We ran r2SCAN+rVV10 on AlSb [F-43m] (temperature: 100) and found that its κ_ph ∥ c (100 K, BTE, r2SCAN) is 226.29 W m-1 K-1.